We ran r²SCAN+rVV10//rev-vdW-DF2 on TaCl adsorbed on the Si-terminated TaSi₂(101̄2) surface pre-covered by 5.2 Cl nm⁻² (in-plane cell area 1.53 nm²) (remark: the same calculation in rev-vdW-DF2 missed its lab check on clean surfaces; the layer rearranges into a higher form than its reference, and a lower one may exist) and found that its formation energy with Ta(s), HCl(g) and H₂(g) as reference states is -1.49 eV and its change in E_ads with respect to the pristine surface (positive = less strongly bound) is 0.41 eV.

We ran r²SCAN on a Ga vacancy near the interface of pseudomorphic Al0.5Ga0.5N on GaN(0001) (1.0 Å into the GaN from interface 1, the Ga face, (0001), of GaN against Al0.5Ga0.5N, at a site bonded to 4 N, Fermi level at the VBM of GaN, against α-Ga) (remark: one site in one model; a broken-symmetry spin state; not checked against measurements) and found that its ΔHf (q = +1) is 7.39 eV.

When O interstitial in amorphous In-Ga-Zn-O (In:Ga:Zn = 2:1:2) (at a site where it rests at charge 0 as a peroxide ion, with O bonded to Zn at 1.99 Å, Zn at 2.05 Å, and O bonded to Ga at 2.10 Å, In at 2.24 Å, Zn at 2.25 Å, Fermi level at the conduction band minimum, against ½O2) is calculated with DD-PBE0 (remark: a learned potential made the glass; not checked against measurements, and a related check on crystals missed; one site in one model), the charged-state formation energy (q = -2) is -1.58 eV.

When interstitial O in amorphous In-Zn oxide (In:Zn = 5:1) (at a site where it rests at charge 0 as a peroxide ion, with O bonded to In at 2.31 Å, In at 2.36 Å, In at 2.42 Å, and O bonded to Zn at 2.06 Å, In at 2.20 Å, In at 2.39 Å, Fermi level at the conduction band minimum, against ½O2) is calculated with HSE06 (relaxed in HSE06) (remark: a learned potential made the glass; not checked against measurements, and a related check on crystals missed; one site in one model; a lower form of another sort isn't counted), the charged-state formation energy (q = -1) is 0.64 eV.

We ran r²SCAN on an O vacancy near the interface of amorphous Al2O3 on ZnO(11-20) (1.3 Å into the amorphous Al2O3 from interface 2, at a site bonded to 2 Al + 1 Zn, Fermi level at the VBM of ZnO, against O2 molecules) (remark: one site in one model; a lower structure may be missing; not checked against measurements) and found that its ΔHf (q = +2) is 0.40 eV.

We ran rev-vdW-DF2 on SiH₃SiH₂ on Si-terminated CoSi₂(111) pre-covered with 3.4 EtCp nm⁻² (in-plane cell area 1.49 nm²) (remark: this method missed its lab check on clean surfaces; the layer has a lower arrangement that the search missed) and found that its reaction energy of formation from gaseous SiH₄ and gaseous H₂ is -0.21 eV.

When RuCl adsorbed on RuAl(110) exposing both Al and Ru atoms is calculated with optB88-vdW//rev-vdW-DF2 (remark: the same calculation in rev-vdW-DF2 missed its lab check), the formation energy with Ru(s), HCl(g) and H₂(g) as reference states is -0.26 eV.

When Al(hfac)Cl adsorbed on Al/Cu-terminated θ-CuAl2(101) (hfac: hexafluoroacetylacetonate) is calculated with RPBE//rev-vdW-DF2 (remark: the same calculation in rev-vdW-DF2 missed its lab check), the E_f relative to solid Al and gas-phase HCl, H₂O, CH₄, HF and H₂ molecules is 8.60 eV.

When an In-vacancy defect near the interface of pseudomorphically strained In₀.₅Ga₀.₅As on InP(001) (0.8 Å into the InP from interface 1, at a site bonded to 2 As + 2 P, Fermi level at the VBM of In0.5Ga0.5As, against tetragonal In) is calculated with r²SCAN (remark: one site in one model; the defect moves or rebonds away from this site; not converged with the cell's size; not checked against measurements), the ΔHf (q = +1) is 3.15 eV.

When Al(CH₃)Cl adsorbed on the Al-terminated Al₃Ta(110) surface pre-covered by 9.3 C nm⁻² (in-plane cell area 1.4 nm²) is calculated with r²SCAN+rVV10//rev-vdW-DF2 (remark: the same calculation in rev-vdW-DF2 missed its lab check on clean surfaces; the surface itself rearranges; the layer rearranges into a higher form than its reference, and a lower one may exist; an adsorbed state may be short-lived; the layer has a lower arrangement that the search missed; the search may have missed a lower arrangement of the layer; may include a further rebuilding of the surface), the energy of formation from Al(s), CH₄(g), HCl(g) and H₂(g) is -2.71 eV.

When SiH₃(ads) on Ir(211) with an initial acetylacetonate coverage of 1.6 per nm² (1.82 nm² cell, acac: acetylacetonate) is calculated with optB88-vdW//rev-vdW-DF2 (remark: the same calculation in rev-vdW-DF2 missed its lab check on clean surfaces; a bond is so stretched that an adsorbate may be little more than its pieces; the layer rearranges into a higher form than its reference, and a lower one may exist; an adsorbed state may be short-lived; the layer has a lower arrangement that the search missed; the search may have missed a lower arrangement of the layer), the reaction energy of formation from gaseous SiH₄ and gaseous H₂ is -2.04 eV.

When an O vacancy near the interface of Al2SiO5 on GaN(0001) (4.0 Å into the amorphous Al2SiO5 from interface 1, the Ga face, (0001), of GaN against Al2SiO5, at a site bonded to 2 Al + 1 Si, Fermi level at the VBM of GaN, against O2 molecules) is calculated with HSE (remark: one site in one model; a nearby site is lower; a lower state of another sort isn't counted; not checked against measurements), the ΔHf (q = 0) is 6.00 eV.